Computed values

r2SCAN gives Hf6AuAs2 (space group P-62m) a theoretical E_g^SOC of 0.00 eV.
r2SCAN gives Ca2LaPd2 (space group P21/m) an imaginary part of the interband dielectric function at 3 eV of 7.7 and an imaginary part of the interband dielectric function at 5 eV of 4.5.
r²SCAN shifted to the HSE06 gap gives Ba2Cu(OH)6 (space group No. 14) a photon energy at which the direct absorption coefficient reaches 1 μm⁻¹ of 4.38 eV, a theoretical absorption onset energy minus bandgap of 0.07 eV, a photon energy at which the direct absorption coefficient reaches 10 μm⁻¹ of 6.20 eV, a coefficient of direct absorption for 589 nm light of 0.00 per μm and an ideal solar cell efficiency η (thickness L = 0.5 μm, direct absorption) of 0.0 %.
r²SCAN+rVV10 predicts that La6RuSb2 (space group No. 189) has a ρ × λ (worst axis) of 44.4 ×10⁻¹⁶ Ω m² and a current spin polarization of 5 %.
r²SCAN+U shifted to the HSE06 gap gives Ca6MoO8 (space group No. 139) a n_⊥c (λ = 589 nm) of 1.99 and a refractive index for 589 nm light polarised parallel to the c-axis of 1.94.
r²SCAN+U gives InWO4 (space group No. 65) an absolute local spin moment on W including SOC of 0.44 Bohr magnetons and a total spin magnetic moment with spin-orbit coupling of 0.99 μB per formula unit.
r2SCAN predicts that LaZn12 (space group No. 139) has a K_0 of 89 GPa.
r2SCAN gives TiPt6Sb (space group No. 123) an avg. Im ε_inter for λ from 800 to 2500 nm of 32.
r2SCAN gives ScNiZn5 (space group P4/mmm) an ε′(633 nm) of -7.6 and an ε″(633 nm) of 17.
r2SCAN gives La2Pt3CuP4 (space group No. 115) an abs(C_Q) for Cu of 2.54 MHz and a highest-frequency Cu NQR line of 1.27 MHz.
r²SCAN shifted to the HSE06 gap predicts that AgInF4 (space group No. 15) has a photon energy at which the direct absorption coefficient reaches 1 μm⁻¹ of 3.63 eV, a theoretical absorption onset energy minus bandgap of 0.66 eV, a photon energy at which the direct absorption coefficient reaches 10 μm⁻¹ of 6.57 eV, a coefficient of direct absorption for 589 nm light of 0.00 per μm and an ideal solar cell efficiency η (thickness L = 0.5 μm, direct absorption) of 1.3 %.
r2SCAN gives Ta2Ru5GaB2 (space group No. 127) a principal EFG component V_zz at the Ta site of 12.6 ×10²¹ V/m², a η_Q(Ta) of 0.29, an abs(C_Q) for Ta of 966 MHz, a highest-frequency Ta NQR line of 205 MHz, a principal EFG component V_zz at the Ga site of 2.71 ×10²¹ V/m² and a η_Q(Ga) of 0.00.
r2SCAN gives Zr4CN3 (space group R-3m) a hyperbolic spectral bandwidth Δ(ħω) of 0.00 eV and an avg. Im ε_inter for λ from 800 to 2500 nm of 16.
r2SCAN gives Cu3AgIn (space group No. 12) an unscreened plasma energy of the conduction electrons of 5.92 eV, a lowest unscreened intraband plasma energy over electric-field directions of 5.48 eV, a lowest plasmon frequency of 10.35 eV, a plasmonic quality factor −ε_1/ε_2 at 633 nm of 1.3, a solar-weighted absorptance of an optically thick sample of 24 % and a luminous transmittance of a 10 nm thick film of 31 %.
r²SCAN+rVV10 predicts that K2AgU2Se6 (space group No. 12) has an electron effective mass along [010] of 1.3 m_e and a conduction-band effective mass along a of 3.1 m_e.
r²SCAN+rVV10 predicts that Li2AgThCl8 (space group No. 2) has a magnetic moment of 0.00 μB/atom.